With HSE06@PBE, we obtain for a (100) slab of orthorhombic SrI2 (strontium iodide) [Pnma] (6.3 Å film) a theoretical Eg of 4.91 eV.
With DFT (PBEsol), we obtain for the As_S defect (site 3 of 4) in monoclinic HgZn3S4 (mercury zinc sulfide) [Pm] (under +2% of biaxial strain in the (010) plane ({11-20} on the underlying hexagonal axes), 1 in 16) a unit cell dimension a of 6.490 angstrom, a unit cell dimension b of 3.783 angstrom, a c lattice constant of 6.861 angstrom, a mean dopant–neighbour distance over the 4 closest atoms of 2.402 angstrom and a relative change in volume per atom of -0.043 %.
With DFT (PBEsol), we obtain for the Sc_Ti defect (site 2 of 2) in orthorhombic Ti4Si3Ge [Fmmm] (1 in 16) a density of states within about 0.4 eV of the Fermi energy of 0.618 states/eV per atom.
Calculations on orthorhombic InSc2N3 (indium scandium nitride) [Amm2] with MACE-MPA-0 (machine-learned potential) yield a formation energy of -1.17 eV atom⁻¹.